Simulation summary

α-silicon nitride, B incorporated on the N sublattice (BN), on the 2a site with 3 Si neighbours at a mean 1.73 Å by r²SCAN with HSE06 band edges → zero phonon line (hole capture at charge -1) 3.92 eV, relaxation energy (hole capture at charge -1) 1.15 eV, mean phonon energy (hole capture at charge -1) 67 meV, lower bound on the Huang Rhys factor (hole capture at charge -1) 17.3, classical barrier to nonradiative capture (hole capture at charge -1) 1.67 eV, emission width at 300 K (hole capture at charge -1) 0.70 eV
amorphous InGaZnO$_{4}$ (a-InGaZnO$_{4}$), O atom (bonded to 1 In, 1 Ga and 2 Zn; 3.94 Å from the defect) at an O vacancy (charge 0; the missing O was bonded to 1 In, 1 Ga and 2 Zn; nearest metals Ga at 1.7 Å, Zn at 1.8 Å, Zn at 2.3 Å, In at 2.4 Å and Zn at 3.2 Å) by HSE06 on r²SCAN geometries (remark: such values missed their lab check; a learned potential made the glass; the sign means little, as η is near 1) → quadrupole coupling C_Q of ¹⁷O 3.64 MHz
a-TiO$_{2}$ with a surface OH coverage of 4.1 per nm², reaction O-H* + Hf(MeCp)2Me2 → O-Hf(MeCp)Me2* + MeCpH (Hf(MeCp)2Me2 = dimethylbis(methylcyclopentadienyl)hafnium), 1.46 nm² cell by r²SCAN+rVV10 (remark: not checked against measurements; one patch of a glass that a learned potential made) → reaction energy (from the separated reactants to the separated products) -0.63 eV
polar orthorhombic (Pca21) Hf0.5Zr0.5O2 with Pb on 9.38% of the cation sites and compensating vacancies on 4.69% of the O sites, stress-free, one quasi-random Zr15Hf14Pb3O61 cell, single domain, axis 1 the long one and 3 along the polarization as counted from fluorite by GGA-PBEsol (remark: not checked against measurements) → piezoelectric constant e33 -1.69 C/m², piezoelectric constant e31 -1.65 C/m², piezoelectric constant e32 -2.32 C/m², piezoelectric constant e15 -0.28 C/m², piezoelectric constant e24 0.61 C/m²
isolated Cr⁰–In⁰ atom pair, lowest electronic state found, classical scattering by the repulsive part of the potential, by centre-of-mass energy by scalar-relativistic ωB97M-V (remark: not checked against measurements) → momentum-transfer cross section (at 100 eV) 4.50 Å², momentum-transfer cross section (at 300 eV) 2.69 Å², momentum-transfer cross section (at 1000 eV) 1.42 Å², momentum-transfer cross section (at 3000 eV) 0.750 Å²
S segregated at the Σ5 (310)[001] symmetric tilt grain boundary in bcc Mo, substituting on the most open Mo site, one solute atom per 0.78 nm² by r²SCAN (remark: this method missed its lab check) → segregation energy from a substitutional site in bulk Mo (negative if bound) -1.58 eV
the gas-phase dissociative ionization e⁻ + BCl2(OH) → BCl(OH)⁺ + Cl + 2 e⁻ by r²SCAN-D4//ωB97X-D3(BJ) (remark: not checked against measurements) → thermochemical threshold energy at 0 K 12.21 eV
TiO$_{2}$ (anatase, 8 f.u.) with 2 of the Ti sites occupied by Lu and 1 of the O sites vacant, lowest arrangement found, stress-free, space group P1, the ideal anatase cell's axes a ≤ b by GGA-PBEsol (remark: the same calculation in PBEsol on the r2SCAN+rVV10 structure missed its lab check; the anatase cell is probably only metastable; the anatase cell is partly reconstructed) → optical permittivity along a 5.24, optical permittivity along b 5.11, optical permittivity along c 5.29
interstitial O$_{2}$ molecule in a-InGaZnO of composition In:Ga:Zn = 1:1:2, charge -1, as a superoxide ion, with O bonded to no metal, and O bonded to Zn at 2.06 Å, Ga at 2.23 Å by r²SCAN (remark: a learned potential made the glass) → O-O bond length 1.330 Å, highest harmonic wavenumber of the defect's atoms, with the host held 1147 cm-1, mean Bader charge of that O -0.41 e
Σ33 symmetric tilt boundary with boundary plane (714) and tilt axis [11-2] in CsCl-structured RuAl by RPBE (remark: not checked against measurements) → grain boundary energy 1.573 J/m²
a-InGaZnO (In:Ga:Zn = 1:3:6), O atom (bonded to 1 Ga and 3 Zn; 2.89 Å from the defect) at an O vacancy holding two H (charge +2; as one H on metal and a hydroxyl; the missing O was bonded to 1 In, 1 Ga and 1 Zn; nearest metals Ga at 2.1 Å, Zn at 2.5 Å, In at 2.7 Å, Zn at 3.3 Å and Ga at 3.5 Å) by HSE06 on r²SCAN geometries (remark: such values missed their lab check; a learned potential made the glass) → quadrupole coupling C_Q of ¹⁷O -1.42 MHz
dissociative electron attachment to gas-phase CrH$_{2}$ yielding CrH⁻ + H by CCSD(T)//ωB97X-D3(BJ) (remark: not checked against measurements; a ground state's spin is unsure) → thermochemical threshold energy at 0 K 1.65 eV
cubic Al (aluminum) in Fm-3m, No. 225, non-close-packed step running along [11-2] on the (111) surface, unreconstructed, one layer high, from the vicinal (465) surface with terraces 14.2 Å wide by r²SCAN+rVV10 on rescaled PBEsol geometries (remark: such dipoles came out smaller than the few measured ones) → step dipole moment per period (positive if it lowers the work function) -0.127 D
displacement of one H$_{2}$O from aqueous [Co(H$_{2}$O)$_{6}$]³⁺ by HPO$_{4}$²⁻ to form [Co(HPO$_{4}$)(H$_{2}$O)$_{5}$]⁺, ligand, in any protonation state: phosphate by ωB97M-V/SMD//B3LYP-D4 with 12 explicit outer waters (remark: this method missed its lab check; the method's mean absolute error on like measurements is 1.8 log units) → log10 of the binding constant at 25 °C 9.2, standard Gibbs energy of reaction at 25 °C -52.4 kJ/mol
NiSi film grown by thermal ALD from sequential Ni(PF$_{3}$)$_{4}$ and Si$_{2}$H$_{6}$ exposures, in that order, on Ni/Si-terminated NiSi(111), doses: 10 Pa for 2 s then 100 Pa for 10 s, with 5 s purges by a mean-field microkinetic model on RPBE//rev-vdW-DF2 (worse than guessing on published processes) (remark: this model missed its lab check; no growth of NiSi; that may be false, as this functional puts deposition too far uphill) → net Ni growth per cycle (100 °C) 0.00 atoms/nm², net Si growth per cycle (100 °C) 0.00 atoms/nm², net Ni growth per cycle (400 °C) 0.00 atoms/nm², net Si growth per cycle (400 °C) 0.00 atoms/nm²
gaseous SiF4(NHMe2), name: (dimethylamine)tetrafluorosilicon by ωB97M-V//ωB97X-D3(BJ) → N 2p share of the orbital emptied by vertical ionization 49 %, F 2p share of the orbital emptied by vertical ionization 19 %, H 1s share of the orbital emptied by vertical ionization 16 %, C 2p share of the orbital emptied by vertical ionization 10 %, root-mean-square radius of the orbital emptied by vertical ionization 1.7 Å
benzotriazole adsorbed on Si0.5Ge0.5(100)-(2×1), with one H on each dimer atom, coverage 0.82 per nm², intact by r²SCAN+rVV10 (remark: not checked against measurements; one random arrangement of the alloy) → adsorption energy (negative if bound) -0.43 eV
In-Ga-O in the amorphous phase (In:Ga at. ratio 1:1), Ga atom (bonded to 4 O; 3.70 Å from the defect) at interstitial H (charge -1; as H on metal; nearest metals Ga at 1.6 Å, Ga at 2.0 Å, Ga at 2.8 Å, In at 3.2 Å and In at 3.2 Å) by HSE06 on r²SCAN geometries (remark: such values missed their lab check; a learned potential made the glass; usually not the lowest form at this charge) → quadrupole coupling C_Q of ⁷¹Ga 30.8 MHz
a-SiO$_{2}$ with a surface OH coverage of 4.1 per nm², reaction O-H* + Ru(acac)3 → O-Ru(acac)2* + Hacac (Ru(acac)3 = tris(acetylacetonato)ruthenium) at a full inhibitor layer of bis(dimethylamino)dimethylsilane (bound by SiMe2(NMe2)2 + H* → SiC4H12N* + C2H7N; 2.1 per nm²), less one molecule per cell,, 1.45 nm² cell, gas at 10 Pa by transition-state theory on r²SCAN+rVV10 (remark: not checked against measurements; one patch of a glass that a learned potential made; the reference layer relaxed to a lower form; the slab has a lower form; with estimated vibrations) → log10 of the net rate per site in s⁻¹, ignoring competing reactions (150 °C) -8.6, log10 of the net rate per site in s⁻¹, ignoring competing reactions (250 °C) -7.2, log10 of the net rate per site in s⁻¹, ignoring competing reactions (350 °C) -6.5
m-hafnia, H-N pair ($\mathrm{H_{i}}$–$\mathrm{N_{O}}$), on the O site with 3 Hf neighbours at a mean 2.08 Å, net spin 0 μB at charge +2 and 1 μB at charge +1 by r²SCAN (remark: one charge is never the lowest (negative U); one vibration describes it poorly; the host also self-traps holes; from an extrapolated curve; such barriers missed their lab check, and real ones can be far lower) → Marcus capture barrier (hole capture at charge +1) 0.37 eV
B-tantala in C2/c, No. 15, La incorporated on the Ta sublattice (LaTa) by DD-RSH-CAM → distance from the La atom to its nearest neighbour, O (charge +4) 2.22 Å, displacement of the La atom from the lattice site (charge +4) 0.57 Å, distance from the La atom to its nearest neighbour, O (charge +3) 2.23 Å, displacement of the La atom from the lattice site (charge +3) 0.53 Å, distance from the La atom to its nearest neighbour, O (charge +2) 2.24 Å, displacement of the La atom from the lattice site (charge +2) 0.42 Å
cubic Ir (iridium) in Fm-3m, No. 225, Fe replacing Ir at the peak of the γ-surface path for a 1/6[11-2] displacement on (111) by r²SCAN (remark: not checked against measurements) → segregation energy (on the site nearest the fault plane, negative if bound) -0.090 eV, change in the fault energy per 1% of sites (estimated for a dilute random solution) -6.9 mJ/m²
electron-induced fragmentation of gas-phase BaBr into Br⁺, a neutral barium atom and 2 outgoing electrons by B2GP-PLYP-D3(BJ)//ωB97X-D3(BJ) (remark: not checked against measurements) → thermochemical threshold energy at 0 K 15.83 eV
alpha-cobalt, Co vacancy migration, path: a nearest-neighbour hop in the basal plane by RPBE (remark: this method missed its lab check) → migration volume (positive if pressure raises the barrier) 1.6 Å³, slope of the migration barrier with tensile biaxial strain in the (001) plane -29 meV/%, slope of the migration barrier with tensile strain under uniaxial stress along [100] (minimum over orientations) -34 meV/%, slope of the migration barrier with tensile strain under uniaxial stress along [100] (maximum over orientations) 44 meV/%
O vacancy in amorphous HfO$_{2}$ stack with TaN(001) electrodes and 4.8 extra O per nm², 5.7 Å from the electrode's outer plane at interface 1, in the amorphous HfO2, at a site bonded to 3 Hf, 8.0×10¹³ per cm² by HSE (remark: one site in one model; only metastable here) → charge state at the electrode's Fermi level 1 e, number of Bader electrons that the electrode gains from the defect 0.52, shortest distance across the vacancy, Hf-Hf 3.61 Å
O-site N in amorphous In-Zn mixed oxide ([In]:[Zn] = 2:1), at an O site originally bonded to In at 2.09 Å, In at 2.22 Å, In at 2.25 Å, Zn at 2.47 Å by HISS (remark: a learned potential made the glass; not checked against measurements, and a related check on crystals missed; a single hole may be bound too weakly; one site in one model) → transition level below conduction band (+1/0) -0.67 eV, transition level above valence band (+1/0) 3.42 eV
breakdown of CCHCCHCO already adsorbed on rhodium (111) into CHCCHC* and CO* by RPBE//rev-vdW-DF2 (remark: not checked against measurements) → reaction energy (each species adsorbed separately) -0.74 eV
chlorine-on-oxygen substitutional defect in amorphous indium-gallium-zinc oxide (In:Ga:Zn molar ratio of 1:4:1), at an O site originally bonded to Ga at 1.83 Å, Ga at 1.92 Å, Ga at 2.15 Å, Fermi level at the conduction band minimum, against ½Cl2 and ½O2 by HISS (remark: a learned potential made the glass; not checked against measurements; one site in one model; includes a lasting rearrangement of the glass) → formation energy (charge -1) 3.70 eV
rock-salt MgO with 2 Sr for Mg in 16 formula units, one quasi-random cell, stress-free, space group Fmmm by HSE06 on r²SCAN+rVV10 geometries (remark: not checked against measurements) → theoretical band gap 5.81 eV
*SiClF$_{2}$ → *SiF$_{2}$ + *Cl on the Co/Si-terminated CoSi(100) facet by rev-vdW-DF2 → Si-Cl distance in the transition state (breaking bond) 2.68 Å, magnitude of the transition state's imaginary frequency (rigid slab) 79 cm-1, net Bader charge on the adsorbate in the transition state -0.37 e, zero-point correction to the forward barrier -0.01 eV
non-crystalline Y$_{2}$Si$_{2}$O$_{7}$, reaction Si-O + H2O → Si-OH + H-O of one molecule with one Si-O bond, at one 1.62 Å bond picked as typical, with the attacked Si bonded to 4 O, and the leaving O to 1 Si and 2 Y at angles of 96° and 122° to the bond by PBE0-D3(BJ) on r²SCAN+rVV10 geometries (remark: the same calculation in r2SCAN+rVV10 missed its lab check on reaction energies; a learned potential made the glass; other bonds change too; the search is unsure in glasses with a metal; the molecule splits at another bond first; the attacked bond doesn't fully break) → reaction energy (from the free gas and the empty glass, negative if favourable) 0.97 eV
Ge-Ge bond-breaking attack of OH⁻(aq) on the GeF$_{3}$-GeH$_{3}$ cluster model of germanium, 3 further explicit waters, etchant at 1 mol/L, associative path by PBE0-D3(BJ)/SMD//B3LYP-D4 (remark: this method missed its lab check) → Gibbs energy of the reactant complex relative to the separated reactants (25 °C) 36.4 kJ/mol, Gibbs energy of the intermediate relative to the separated reactants (adduct, 25 °C) -55.1 kJ/mol, Gibbs energy of the second transition state relative to the separated reactants (Ge-O forms, Ge-Ge breaks and H transfer, 25 °C) 78.9 kJ/mol, Gibbs energy of the product complex relative to the separated reactants (25 °C) -56.2 kJ/mol